Crystal  Case  Method  Remark  Result
thermal ALD of Ni2Si on Ni-terminated δ-Ni2Si(100) (axes b < a < c) from Ni(CH2CHCH2)2, then Si2H6  doses: 10 Pa for 2 s then 100 Pa for 10 s, with 5 s purges  a mean-field microkinetic model on optB88-vdW//rev-vdW-DF2 (worse than guessing on published processes)  this model missed its lab check; growth from the precursor alone may be false; the precursor already loosens a ligand as it lands; the model has no sink for the precursor's carbon, so any that stays limits growth; saturation is unsure, as dense layers rebuild the surface; self-limited growth, off the film's composition; the amount may depend on the film's assumed reach; growth that counts as self-limited may still rise with the dose  net Ni GPC at 200 °C 16 atoms/nm²; net Si GPC at 200 °C 32 atoms/nm²
thermal ALD of NiSi on Ni/Si-terminated NiSi(111) from Ni(iPr-dad)2, then Si3H8  doses: 10 Pa for 2 s then 100 Pa for 10 s, with 5 s purges, iPr-dad: 1,4-diisopropyl-1,4-diazabutadiene  a mean-field microkinetic model on rev-vdW-DF2 (worse than guessing on published processes)  this model missed its lab check; growth from the precursor alone may be false; the model has no sink for the precursor's carbon, so any that stays limits growth; no growth of NiSi, with solid Si3N4 favoured; that may be false, as this functional puts deposition too far uphill  net Ni GPC at 100 °C 0.00 atoms/nm²; net Si GPC at 100 °C 0.00 atoms/nm²; net Ni GPC at 300 °C 0.00 atoms/nm²; net Si GPC at 300 °C 0.00 atoms/nm²
thermal ALD cycle for NiSi2 on the Si-terminated (111) face of NiSi2 (first half-cycle Ni(acac)2, second half-cycle SiH3Cl)  doses: 10 Pa for 2 s then 100 Pa for 10 s, with 5 s purges, acac: acetylacetonate  a mean-field microkinetic model on optB88-vdW//rev-vdW-DF2 (worse than guessing on published processes)  this model missed its lab check; the model has no sink for the precursor's carbon, so any that stays limits growth; saturation is unsure, as dense layers rebuild the surface; no growth of NiSi2, with solid SiO2 favoured; that may be false, as this functional puts deposition too far uphill; not yet steady  net Ni GPC at 100 °C 0.015 atoms/nm²; net Si GPC at 100 °C 0.0056 atoms/nm²